First-principles data

LaSc6Zr2 (P-6m2) was studied in DFT-r2SCAN, where its volume equals 25.9 Å^3/atom.

CoRh2Pt (I-4m2) was studied in DFT-r2SCAN, where its volume equals 13.6 Å^3/atom.

Rh2InTe (P21/c) was studied in DFT-r2SCAN, where its volume equals 18.9 Å^3/atom.

tetragonal FeMnV₂ (P4/mmm) was studied in DFT-r2SCAN, where its volume equals 13.3 Å^3/atom.